First-principles data

At the DFT (PBE) level, CuIn3 (P4/mmm) (on the lattice of AgIn3) shows a nearest-neighbor distance averaged over all atoms of 3.004 Å and an average distance from the Cu site to its 12 nearest neighbors of 3.039 Å.

According to PET-OMat-S (machine-learned potential), WZrN2 (Pmm2) has a wavenumber of the lowest-lying optical phonon at the Brillouin zone centre (negative if imaginary) of 187.8 cm-1.

At the DFT (r2SCAN) level, ordered Ti0.5Zr0.5C (P4/mmm) shows a density of states N(E) averaged over approximately EF ± 0.2 eV of 0.131 states/eV per atom, a Voigt–Reuss–Hill shear modulus of 176.0 GPa, a Young's modulus (Voigt–Reuss–Hill average) of 423.6 GPa, a C11 of 467.7 GPa, a C12 of 129.4 GPa and a C13 of 113.2 GPa.

According to DFT (PBE), Hf4SnGeSi2O16 (P-4m2) (+1.5% biaxial strain in the (001) plane) has a cell length a of 6.807 Å, a lattice parameter c of 6.236 Å, a density of 6.997 g/cm³, a nearest-neighbor distance averaged over all atoms of 1.817 Å, a shortest Si–X distance (X in the first shell) of 1.653 Å and a distance from Si to its farthest first-shell neighbor of 1.659 Å.

According to DFT-LDA, AlGa2P3 (P-3m1) has a V/N of 16.1 Å^3/atom.

At the DFT (PBEsol) level, ordered Sn0.5Si0.5O2 (Pc) shows a V/N of 15.1 Å^3/atom.

At the PBE0@PBE level, alpha-AlNaO2 (-1% uniaxial strain along [1-100]) shows a calculated band gap of 7.20 eV.

According to DFT (PBEsol), Pt5Ca (P6/mmm) has a density of states N(E) averaged over approximately EF ± 0.2 eV of 0.576 states/eV per atom.